Relaxed structures from a DFT study of interstitial Ag near the interface of amorphous HfO2 on amorphous InGaZn4O7

They can include metastable forms and reference structures, such as a clean host or a free molecule. Learned potentials proposed many of the starting structures, and made any amorphous part.

A periodic cell (AgGa11Hf40In11O157Zn44, net moment 1 μB), relaxed in r2SCAN:
264
Lattice="11 0 0 0 11 0 0 0 26.5684" pbc="T T T"
O 4.642 8.553 0.143
O 2.944 6.596 0.569
O 10.685 7.039 0.601
In 1.57 2.723 0.71
Zn 8.885 5.686 1.07
O 9.86 9.594 1.119
Zn 0.193 10.948 1.071
Zn 6.133 1.67 1.212
O 1.978 10.093 1.155
Ag 6.56 7.341 1.27
Zn 2.965 8.477 1.33
O 1.368 4.655 1.398
O 5.447 10.726 1.436
O 5.872 5.066 1.452
In 7.949 10.395 1.535
Zn 3.518 0.194 1.775
O 10.993 1.748 1.945
Zn 4.281 6.035 1.917
O 7.976 1.366 2.227
O 2.74 1.935 2.296
Zn 10.218 8.049 2.327
O 8.87 4.188 2.429
O 8.562 6.975 2.52
Ga 9.38 2.401 2.65
Zn 6.803 4.101 2.812
O 4.127 7.836 2.87
O 5.642 2.501 2.96
Zn 5.369 9.282 2.973
Zn 1.467 5.255 3.176
O 7.166 9.777 3.435
Zn 1.077 1.892 3.608
O 3.492 5.419 3.627
In 3.744 3.258 3.681
O 0.172 6.619 3.672
O 4.094 10.7 3.82
O 10.291 9.236 4.032
Zn 5.68 0.87 4.197
In 8.983 5.782 4.163
O 1.679 3.595 4.321
O 9.958 1.98 4.433
O 7.09 4.833 4.609
Zn 10.187 0.067 4.696
Ga 3.582 7.065 4.655
O 2.249 8.492 4.689
Ga 0.477 8.026 4.835
Zn 8.254 8.974 4.779
O 1.371 0.448 5.035
Ga 2.857 10.203 5.073
O 4.678 2.362 5.335
Zn 6.24 3.448 5.634
O 5.088 7.533 5.605
O 8.235 7.257 5.66
Zn 1.052 4.73 5.833
O 10.038 5.038 5.82
O 6.112 0.034 6.077
Zn 9.555 3.139 6.057
Zn 6.494 6.244 6.072
O 8.928 10.45 6.089
O 2.401 6.135 6.222
Ga 1.202 1.465 6.615
O 0.084 7.933 6.616
Zn 5.456 9.149 6.637
O 7.78 2.518 6.721
Zn 4.618 1.164 6.84
O 3.569 9.955 6.787
Ga 7.702 0.611 6.885
O 0.452 3.103 6.877
O 5.428 4.737 6.972
In 9.461 6.619 7.345
Zn 10.276 9.634 7.393
O 2.783 1.311 7.527
Zn 3.692 5.328 7.504
O 0.07 0.419 7.648
Zn 1.812 7.509 7.706
O 7.738 5.542 8.046
O 6.356 8.434 8.257
O 5.262 2.057 8.489
In 6.628 3.691 8.458
Ga 2.685 10.55 8.451
O 7.673 0.318 8.693
Zn 0.666 3.945 8.689
O 10.819 5.696 8.709
O 9.427 8.456 8.735
O 1.449 9.182 8.714
O 3.434 6.949 8.843
O 2.628 4.214 8.89
Zn 3.334 2.418 9.216
Zn 4.652 8.4 9.34
Ga 0.245 0.989 9.411
Zn 5.745 0.602 9.649
In 6.776 6.488 9.615
O 4.2 10.29 9.587
O 10.706 2.667 9.795
In 7.726 9.396 9.752
O 2.017 0.774 9.888
O 5.372 4.936 10.061
In 10.986 9.019 10.314
O 10.086 10.942 10.34
Zn 8.291 1.379 10.408
O 7.395 3.147 10.436
In 3.315 5.544 10.47
Ga 10.338 5.964 10.456
O 6.054 8.045 10.787
O 8.487 6.163 10.882
O 4.089 2.119 11.032
O 0.597 7.174 11.023
O 6.931 0.014 11.083
Zn 5.59 3.374 11.374
O 8.957 8.909 11.478
In 3.325 10.988 11.525
Zn 8.459 4.309 11.636
O 10.46 4.591 11.711
Zn 10.794 2.654 11.759
O 1.573 9.795 11.915
O 2.309 4.603 12.095
O 3.731 6.911 12.1
Zn 2.08 7.961 12.178
Zn 9.422 10.658 12.238
O 9.108 1.625 12.289
Zn 2.75 2.667 12.398
Zn 8.341 7.427 12.54
Ga 5.201 7.963 12.513
O 4.726 9.744 12.581
Zn 6.396 10.785 12.933
O 1.019 1.829 12.976
Zn 0.597 5.43 13.09
O 5.154 4.01 13.183
O 6.566 7.047 13.379
O 3.717 0.936 13.451
O 8.2 4.115 13.559
Zn 3.499 5.103 13.636
Zn 1.042 10.87 13.695
O 6.552 1.615 13.785
O 1.389 7.115 13.769
Ga 8.281 2.28 13.855
Zn 6.498 5.109 13.939
O 9.549 6.674 13.886
O 10.206 9.977 13.873
Zn 10.753 8.128 14.331
O 7.16 9.589 14.289
O 2.954 3.192 14.405
O 10.935 4.266 14.644
Zn 4.085 10.251 14.594
Hf 4.811 2.221 14.682
O 4.523 8.208 14.744
O 2.182 9.718 14.873
Hf 1.135 2.681 14.997
O 9.312 1.522 15.181
Hf 9.273 5.256 15.331
O 3.096 5.743 15.446
Hf 2.584 7.705 15.408
Hf 8.744 10.315 15.378
Hf 6.499 7.841 15.524
O 0.984 0.844 15.618
O 7.247 5.889 15.594
O 4.774 0.663 16.015
O 5.095 3.745 16.045
O 8.466 8.335 16.113
O 8.189 3.757 16.231
O 0.645 7.922 16.157
O 7.542 0.438 16.566
O 10.258 9.976 16.624
O 1.835 3.276 16.823
Hf 1.311 10.243 16.867
O 5.364 6.529 17.017
O 5.885 9.062 17.043
Hf 3.372 4.611 17.127
O 9.799 6.006 17.126
Hf 8.737 2.056 17.213
O 2.889 8.736 17.185
Hf 6.578 4.684 17.36
Hf 10.09 8.011 17.463
Hf 5.837 0.031 17.678
O 1.937 0.639 18.119
O 10.253 3.477 18.052
Hf 4.451 7.88 18.196
O 10.124 0.986 18.308
O 7.228 2.81 18.315
O 2.964 6.185 18.347
Hf 0.888 2.246 18.534
O 4.867 4.226 18.501
O 7.666 5.784 18.746
O 0.335 9.344 18.668
O 8.746 8.625 18.922
O 7.462 0.207 19.039
O 4.665 9.85 18.962
O 5.077 1.438 19.218
O 2.285 3.749 19.231
Hf 9.563 5.074 19.177
O 0.269 6.766 19.329
Hf 9.344 10.561 19.602
O 5.575 7.335 19.837
Hf 4.149 3.169 20.078
Hf 1.823 5.614 20.112
Hf 7.629 7.584 20.242
Hf 7.189 1.928 20.296
O 8.646 3.583 20.36
Hf 1.03 8.721 20.407
O 0.57 1.913 20.523
Hf 4.332 10.922 20.576
O 2.707 7.496 20.653
O 2.372 10.226 20.742
O 10.919 4.609 20.765
O 8.963 1.085 20.855
O 9.001 6.362 20.882
O 5.891 3.389 21.051
O 10.83 10.275 21.105
O 3.291 1.622 21.166
O 3.506 4.863 21.267
O 8.318 9.434 21.316
O 6.152 0.464 21.443
Hf 9.984 2.711 21.585
Hf 4.645 7.305 21.698
O 4.79 9.353 21.803
Hf 1.538 0.705 21.921
O 6.727 7.782 22.123
O 10.906 7.897 22.087
O 1.383 5.844 22.348
Hf 10.188 5.849 22.456
O 7.84 2.483 22.641
Hf 6.665 9.896 22.615
O 1.554 3.017 22.833
O 5.542 5.824 22.838
Hf 6.475 4.003 22.91
O 10.758 1.079 23.039
Hf 9.957 9.784 22.976
Hf 2.814 4.434 23.18
O 8.126 5.41 23.212
O 1.285 9.696 23.182
O 10.214 3.936 23.267
O 3.519 7.535 23.363
O 4.55 3.326 23.53
Hf 1.479 7.628 23.516
O 8.284 10.798 23.6
O 2.503 0.771 23.779
O 8.718 8.173 23.922
Hf 7.063 6.918 24.093
O 5.747 0.523 24.219
O 5.907 8.744 24.35
Hf 0.397 2.495 24.517
O 10.949 6.669 24.501
Hf 7.776 1.513 24.563
Hf 4.078 1.757 24.808
O 2.513 5.711 24.768
O 6.999 3.495 24.887
Zn 9.027 4.341 24.968
O 10.615 9.629 24.993
O 9.445 2.268 25.215
Hf 1.805 10.383 25.15
O 2.408 2.955 25.328
O 5.627 6.097 25.407
Hf 3.982 7.223 25.369
O 2.099 8.356 25.368
O 0.092 4.143 25.795
O 8.45 6.165 25.808
O 3.735 10.939 25.822
Hf 9.485 8.212 25.861
Hf 5.718 10.13 25.892
O 0.821 0.982 26.011
Zn 5.778 4.28 26.235
O 7.241 0.553 26.323
Hf 1.077 5.834 26.296
O 4.936 2.508 26.468
O 7.604 8.92 26.499

A periodic cell (AgGa11Hf40In11O157Zn44, charge +3), relaxed in r2SCAN:
264
Lattice="11 0 0 0 11 0 0 0 26.5684" pbc="T T T"
O 4.949 2.54 0.023
O 4.587 8.542 0.014
O 7.69 8.454 0.058
O 3.06 6.413 0.461
O 10.893 6.936 0.602
In 1.439 2.656 0.846
Ag 7.034 6.755 0.898
O 9.862 9.453 1.041
Zn 2.939 8.378 1.141
O 1.942 10.019 1.143
Zn 0.159 10.841 1.09
Zn 9.907 5.137 1.183
Zn 6.118 1.561 1.275
O 5.386 10.68 1.427
O 1.045 4.633 1.482
O 6.026 5.112 1.534
In 7.933 10.198 1.478
Zn 3.438 0.128 1.807
Zn 4.338 6.067 1.904
O 10.958 1.578 2.054
O 8.652 6.659 2.232
O 7.921 1.172 2.26
Zn 10.211 7.961 2.283
O 2.708 1.9 2.356
O 8.961 3.974 2.506
Ga 9.332 2.171 2.765
Zn 6.915 3.98 2.834
O 4.07 7.8 2.809
Zn 5.323 9.226 2.943
O 5.637 2.506 2.976
Zn 1.475 5.237 3.222
O 7.188 9.41 3.275
O 3.485 5.379 3.567
Zn 1.057 1.845 3.696
In 3.72 3.237 3.708
O 0.089 6.57 3.655
O 4.067 10.651 3.819
O 10.266 9.167 3.986
In 8.954 5.727 4.147
Zn 5.575 0.879 4.229
O 1.666 3.569 4.345
O 9.942 1.86 4.529
O 7.09 4.783 4.599
Ga 3.565 7.038 4.625
O 2.217 8.444 4.674
Ga 0.442 7.978 4.824
Zn 8.23 8.945 4.787
Zn 10.22 10.954 4.765
O 1.35 0.379 5.073
Ga 2.837 10.144 5.083
O 4.645 2.337 5.351
Zn 6.23 3.411 5.647
O 8.233 7.193 5.602
O 5.081 7.496 5.559
O 10.016 4.99 5.81
Zn 1.027 4.697 5.867
O 6.106 0 6.02
Zn 9.538 3.099 6.101
Zn 6.483 6.212 6.094
O 8.892 10.36 6.094
O 2.388 6.101 6.178
Ga 1.173 1.428 6.643
O 0.062 7.888 6.602
Zn 5.434 9.101 6.626
O 7.754 2.476 6.709
Zn 4.603 1.105 6.85
O 3.571 9.926 6.782
Ga 7.686 0.565 6.875
O 0.44 3.075 6.89
O 5.396 4.701 6.943
In 9.44 6.585 7.335
Zn 10.287 9.593 7.44
O 2.765 1.271 7.521
Zn 3.67 5.311 7.488
O 10.994 0.419 7.644
Zn 1.779 7.483 7.71
O 7.686 5.537 7.998
O 6.337 8.402 8.231
O 5.246 2.028 8.468
In 6.577 3.683 8.464
Ga 2.665 10.524 8.46
O 7.64 0.286 8.675
Zn 0.656 3.92 8.712
O 10.803 5.668 8.687
O 9.398 8.405 8.731
O 1.385 9.186 8.667
O 3.409 6.94 8.811
O 2.617 4.197 8.867
Zn 3.312 2.397 9.209
Zn 4.644 8.381 9.335
Ga 0.214 0.971 9.416
In 6.78 6.479 9.611
O 4.179 10.268 9.577
Zn 5.722 0.596 9.667
O 10.689 2.652 9.804
In 7.718 9.384 9.752
O 1.991 0.758 9.876
O 5.361 4.928 10.017
In 10.972 9.008 10.342
O 10.047 10.918 10.32
Zn 8.281 1.372 10.408
O 7.386 3.142 10.411
In 3.298 5.537 10.447
Ga 10.339 5.954 10.443
O 6.058 8.042 10.767
O 8.484 6.144 10.858
O 4.091 2.1 11.007
O 0.622 7.153 10.976
O 6.929 0.005 11.073
Zn 5.588 3.366 11.364
O 8.957 8.891 11.473
In 3.306 10.985 11.525
Zn 8.462 4.296 11.635
O 10.464 4.591 11.703
Zn 10.805 2.657 11.774
O 1.555 9.787 11.89
O 2.315 4.59 12.068
O 3.737 6.912 12.063
Zn 2.084 7.961 12.165
Zn 9.4 10.653 12.236
O 9.111 1.628 12.276
Zn 2.772 2.668 12.412
Zn 8.335 7.413 12.54
Ga 5.199 7.972 12.509
O 4.72 9.75 12.552
Zn 6.389 10.788 12.929
O 1.034 1.844 12.994
O 5.16 4.017 13.149
Zn 0.58 5.449 13.093
O 3.728 0.955 13.435
O 6.559 7.05 13.372
O 8.204 4.12 13.556
Zn 3.519 5.138 13.571
Zn 1.024 10.899 13.707
O 6.563 1.619 13.761
Ga 8.292 2.285 13.85
O 1.387 7.133 13.754
Zn 6.497 5.105 13.948
O 9.566 6.675 13.867
O 10.205 9.995 13.865
Zn 10.75 8.145 14.322
O 7.162 9.606 14.285
O 2.98 3.219 14.433
Zn 4.085 10.272 14.592
Hf 4.834 2.228 14.666
O 10.95 4.285 14.651
O 4.526 8.247 14.731
O 2.176 9.748 14.862
Hf 1.159 2.713 15.014
O 9.308 1.531 15.186
Hf 9.284 5.275 15.333
O 3.143 5.787 15.368
Hf 2.578 7.739 15.395
Hf 8.747 10.335 15.376
Hf 6.498 7.859 15.519
O 0.992 0.884 15.642
O 7.26 5.908 15.589
O 4.783 0.689 16.015
O 5.16 3.777 16
O 0.644 7.937 16.147
O 8.473 8.351 16.104
O 8.212 3.779 16.244
O 7.554 0.45 16.586
O 10.266 10.005 16.62
O 1.867 3.318 16.855
Hf 1.317 10.278 16.872
Hf 3.424 4.636 17.01
O 5.369 6.557 17.01
O 5.888 9.085 17.048
O 9.797 6.026 17.136
Hf 8.745 2.072 17.223
O 2.888 8.771 17.175
Hf 6.596 4.709 17.347
Hf 10.088 8.04 17.45
Hf 5.845 0.05 17.672
O 1.945 0.667 18.141
O 10.278 3.494 18.065
O 2.951 6.182 18.247
Hf 4.444 7.92 18.193
O 10.13 1.016 18.342
O 7.25 2.854 18.336
O 4.864 4.244 18.456
Hf 0.916 2.28 18.559
O 0.339 9.375 18.668
O 7.675 5.819 18.762
O 8.741 8.661 18.908
O 4.663 9.897 18.96
O 7.458 0.259 19.066
O 5.088 1.49 19.246
Hf 9.576 5.08 19.165
O 2.286 3.758 19.332
O 0.288 6.796 19.319
Hf 9.335 10.595 19.605
O 5.568 7.332 19.82
Hf 4.179 3.206 20.042
Hf 1.878 5.709 19.993
Hf 7.627 7.55 20.175
Hf 7.19 1.971 20.327
O 8.652 3.601 20.394
Hf 1.058 8.789 20.391
O 2.768 7.578 20.508
O 0.587 1.943 20.564
Hf 4.348 10.966 20.582
O 10.929 4.628 20.77
O 9.056 6.401 20.848
O 2.389 10.29 20.773
O 8.952 1.11 20.908
O 5.887 3.482 21.078
O 10.831 10.32 21.108
O 3.322 1.682 21.23
O 3.632 5.056 21.225
O 8.313 9.415 21.302
O 6.158 0.486 21.485
Hf 10.004 2.731 21.593
Hf 4.654 7.299 21.687
O 4.85 9.342 21.722
Hf 1.567 0.764 21.956
O 6.72 7.668 22.088
O 10.916 7.975 22.112
O 1.404 5.965 22.272
Hf 10.261 5.865 22.356
Hf 6.707 9.836 22.525
O 7.726 2.497 22.704
O 1.536 3.138 22.913
Hf 6.445 4.042 22.957
Hf 2.846 4.537 23.044
Hf 9.966 9.84 22.966
O 10.759 1.138 23.063
O 7.959 5.425 23.067
O 1.332 9.81 23.186
O 10.165 4 23.282
O 3.469 7.777 23.252
O 5.304 6.002 23.373
Hf 1.483 7.738 23.51
O 4.491 3.401 23.608
O 8.247 10.813 23.569
O 2.389 0.942 23.91
O 8.787 8.211 23.876
Hf 7.189 6.966 24.13
O 5.632 0.712 24.343
O 5.95 8.802 24.338
Hf 7.703 1.478 24.558
Hf 0.356 2.516 24.56
O 2.602 5.778 24.625
O 0.061 6.682 24.567
Hf 3.98 1.895 24.911
O 6.992 3.54 24.94
Zn 8.974 4.324 24.937
O 10.69 9.567 24.965
Hf 4.107 7.219 25.149
O 9.392 2.233 25.187
Hf 1.761 10.417 25.184
O 2.204 8.373 25.369
O 2.288 3.12 25.554
O 8.59 6.168 25.586
O 5.888 6.281 25.795
Hf 9.679 8.009 25.797
O 3.648 0.044 25.899
O 10.883 4.188 25.919
Hf 5.535 10.195 25.862
O 0.744 0.989 26.072
Hf 1.229 5.731 26.185
O 7.274 0.275 26.289
Zn 5.81 4.242 26.292

A periodic cell (AgGa11Hf40In11O157Zn44, charge +1), relaxed in r2SCAN:
264
Lattice="11 0 0 0 11 0 0 0 26.5684" pbc="T T T"
O 4.367 8.62 0.152
O 10.934 7.114 0.543
O 2.921 6.489 0.649
In 1.427 2.512 0.823
O 6.749 8.957 0.902
O 9.697 9.474 0.872
Zn 7.278 7.074 0.987
Zn 0.136 10.767 1.033
O 6.123 5.514 1.308
Zn 5.925 1.787 1.387
Zn 2.797 8.357 1.411
O 1.27 4.476 1.453
O 1.824 9.955 1.543
O 5.131 10.994 1.495
In 7.975 10.479 1.589
Zn 4.36 6.004 1.938
O 10.848 1.547 2.032
Zn 3.287 0.079 2.129
Zn 10.116 7.918 2.167
O 7.791 1.404 2.332
Zn 5.42 9.236 2.423
O 2.613 1.877 2.452
O 5.443 3.192 2.612
O 8.902 4.078 2.713
Zn 6.951 4.335 2.667
O 8.423 7.071 2.654
Ga 9.293 2.314 2.794
O 4.197 7.794 2.905
Zn 1.453 5.157 3.193
O 3.438 5.398 3.597
O 0.116 6.512 3.645
O 7.051 9.948 3.601
Zn 0.992 1.847 3.698
In 3.741 3.2 3.715
Ag 6.411 7.197 3.689
O 10.214 9.173 3.925
O 4.004 10.583 3.981
In 9.095 5.682 4.126
Zn 5.8 0.268 4.356
O 1.72 3.523 4.433
O 9.976 1.873 4.538
O 7.096 4.918 4.639
O 2.171 8.359 4.579
Ga 3.524 6.982 4.673
Zn 10.219 10.952 4.737
Ga 0.384 7.967 4.755
Zn 8.256 8.951 4.781
O 5.027 2.067 5.042
O 1.292 0.3 5.087
Ga 2.761 10.028 5.148
Zn 6.363 3.376 5.457
O 8.301 7.228 5.674
O 5.075 7.362 5.666
Zn 1.067 4.693 5.902
O 10.066 4.971 5.879
Zn 9.586 3.07 6.123
O 8.921 10.383 6.119
O 2.43 6.103 6.224
Zn 6.562 6.108 6.261
O 6.037 10.835 6.36
Ga 1.203 1.377 6.629
O 0.113 7.932 6.569
O 7.779 2.429 6.724
Zn 5.356 8.983 6.749
Zn 4.696 1.287 6.767
Ga 7.7 0.516 6.942
O 0.497 3.026 6.923
O 5.357 4.504 6.892
O 3.321 9.483 6.868
In 9.49 6.598 7.343
O 2.866 1.121 7.381
Zn 10.305 9.579 7.429
Zn 3.712 5.289 7.508
Zn 1.999 7.688 7.547
O 0.054 0.38 7.675
O 7.637 5.536 7.976
O 6.348 8.317 8.325
In 6.591 3.641 8.427
O 5.24 2.009 8.496
Ga 2.68 10.475 8.455
O 7.707 0.275 8.746
Zn 0.653 3.898 8.725
O 10.705 5.582 8.73
O 9.416 8.4 8.746
O 3.47 6.921 8.825
O 1.395 9.159 8.763
O 2.62 4.16 8.873
Zn 3.328 2.369 9.205
Ga 0.238 0.951 9.432
Zn 4.647 8.356 9.457
Zn 5.744 0.554 9.648
In 6.748 6.458 9.637
O 4.195 10.249 9.582
O 2.045 0.796 9.81
O 10.678 2.622 9.811
In 7.72 9.348 9.793
O 5.343 4.903 10.012
In 10.965 8.969 10.344
Zn 8.279 1.363 10.425
O 7.375 3.132 10.4
In 3.285 5.53 10.449
O 10.104 10.901 10.373
Ga 10.305 5.932 10.467
O 8.451 6.131 10.875
O 6.069 8.021 10.851
O 4.09 2.1 11.024
O 0.583 7.12 11.036
O 6.918 10.989 11.092
Zn 5.58 3.367 11.365
O 8.958 8.874 11.491
In 3.321 10.996 11.523
Zn 8.432 4.278 11.637
O 10.431 4.567 11.72
Zn 10.771 2.64 11.774
O 1.577 9.797 11.889
O 2.296 4.6 12.067
O 3.724 6.92 12.055
Zn 2.079 7.966 12.173
Zn 9.405 10.645 12.243
O 9.082 1.616 12.288
Zn 2.75 2.671 12.389
Zn 8.312 7.404 12.553
Ga 5.171 7.966 12.586
O 4.713 9.757 12.566
Zn 6.377 10.794 12.943
O 1.022 1.824 12.955
Zn 0.561 5.456 13.081
O 5.139 4.023 13.154
O 3.704 0.951 13.441
O 6.558 7.027 13.4
O 8.177 4.112 13.551
Zn 3.479 5.115 13.614
Zn 1.037 10.876 13.687
O 6.536 1.627 13.771
O 1.394 7.122 13.761
Ga 8.268 2.283 13.866
O 9.563 6.664 13.869
O 10.21 9.976 13.861
Zn 6.479 5.092 13.969
Zn 10.75 8.129 14.329
O 7.171 9.586 14.261
O 2.946 3.212 14.384
O 10.925 4.269 14.624
Zn 4.071 10.271 14.588
Hf 4.8 2.242 14.671
O 4.522 8.208 14.684
O 2.179 9.722 14.854
Hf 1.131 2.695 14.977
O 9.32 1.527 15.173
Hf 9.276 5.261 15.336
O 3.104 5.76 15.422
Hf 2.58 7.718 15.408
Hf 8.744 10.326 15.362
Hf 6.51 7.845 15.519
O 0.986 0.857 15.588
O 7.261 5.895 15.601
O 4.753 0.687 16
O 5.096 3.771 16.024
O 0.648 7.927 16.146
O 8.468 8.344 16.1
O 8.19 3.754 16.212
O 7.525 0.463 16.522
O 10.255 9.991 16.602
O 1.824 3.317 16.799
Hf 1.313 10.279 16.858
O 5.368 6.57 16.996
O 5.868 9.103 16.993
Hf 3.378 4.639 17.111
O 9.809 6.021 17.117
Hf 8.722 2.064 17.213
O 2.905 8.782 17.167
Hf 6.591 4.711 17.362
Hf 10.101 8.028 17.456
Hf 5.835 0.069 17.649
O 1.941 0.699 18.075
O 10.235 3.509 18.057
Hf 4.463 7.921 18.177
O 10.148 1.023 18.277
O 7.232 2.862 18.317
O 2.962 6.232 18.304
Hf 0.897 2.304 18.503
O 4.875 4.266 18.488
O 0.334 9.385 18.629
O 7.669 5.811 18.727
O 8.745 8.66 18.904
O 7.483 0.285 18.986
O 4.724 9.875 18.955
O 5.077 1.487 19.195
O 2.3 3.799 19.212
Hf 9.548 5.103 19.174
O 0.269 6.836 19.307
Hf 9.347 10.601 19.55
O 5.617 7.407 19.819
Hf 4.171 3.224 20.075
Hf 1.827 5.668 20.075
Hf 7.188 1.978 20.298
Hf 7.644 7.681 20.274
O 8.625 3.631 20.374
Hf 1.052 8.763 20.364
O 0.609 1.991 20.505
Hf 4.335 10.963 20.542
O 2.734 7.563 20.611
O 2.376 10.304 20.55
O 10.925 4.666 20.73
O 8.963 1.112 20.833
O 8.961 6.397 20.924
O 10.856 10.332 21.038
O 5.88 3.404 21.098
O 3.313 1.662 21.17
O 3.566 5.003 21.181
O 8.325 9.51 21.273
O 6.143 0.509 21.419
Hf 9.99 2.73 21.557
Hf 4.667 7.36 21.653
Hf 1.562 0.71 21.82
O 4.688 9.43 21.874
O 6.687 7.971 22.142
O 10.935 7.972 22.053
O 1.39 5.931 22.305
Hf 10.203 5.883 22.45
O 7.841 2.514 22.668
O 5.721 5.869 22.651
Hf 6.567 10.026 22.697
Hf 9.857 9.854 22.827
O 10.819 1.142 22.934
O 1.723 3.255 22.944
Hf 6.529 4.047 22.957
O 1.614 9.715 22.99
Hf 2.947 4.677 23.131
O 10.287 3.926 23.196
O 8.256 5.462 23.418
O 3.552 7.285 23.354
Hf 1.522 7.704 23.446
O 4.609 3.468 23.624
O 8.256 10.862 23.561
O 2.339 0.992 23.769
O 8.819 8.243 23.757
Hf 7.086 7.054 24.057
O 5.703 0.575 24.229
Hf 0.52 2.467 24.463
O 10.952 6.705 24.474
O 6.016 8.865 24.497
Hf 7.744 1.494 24.644
O 10.753 9.664 24.726
Hf 4.03 1.878 24.841
Zn 9.115 4.13 24.885
O 2.46 5.673 24.857
O 7.156 3.561 24.965
Hf 1.81 10.427 24.976
O 9.527 2.083 25.1
O 5.582 6.118 25.264
O 2.127 8.413 25.275
Hf 3.898 7.175 25.456
O 2.37 2.904 25.572
Hf 9.836 8.081 25.619
O 10.962 4.096 25.733
O 3.634 0.013 25.751
O 8.18 6.967 25.863
O 0.795 0.867 26.048
Hf 5.537 10.184 26.028
Zn 5.861 4.383 26.232
O 7.25 0.397 26.331
O 5.068 2.595 26.379
Hf 1.065 5.642 26.376
